Computed values

At the DFT-r2SCAN level, TiPd5Sb (P4/mmm) shows a DOS at the Fermi level of 0.35 per eV per atom.
At the r²SCAN+rVV10 level, ScP2S6 (R3) shows a volume-normalized absorption cross section of a small nanosphere in water (400–700 nm) of 2.3 μm²/μm³ and a volume-normalized absorption cross section of a small nanosphere in water (700–1350 nm) of 6.7 μm²/μm³.
According to r²SCAN+U, LaNiF5 (C2/c) has a single-crystal elastic constant C46 of -11.4 GPa.
At the DFT-r2SCAN level, MnNiIrAl (F-43m) shows a Mn-site μ_spin magnitude (incl. SOC) of 3.70 μ_B, a Ni-site μ_spin magnitude (incl. SOC) of 0.88 μ_B, an Ir-site μ_spin magnitude (incl. SOC) of 0.42 μ_B and a net spin magnetisation including spin-orbit coupling of 4.96 μB per formula unit.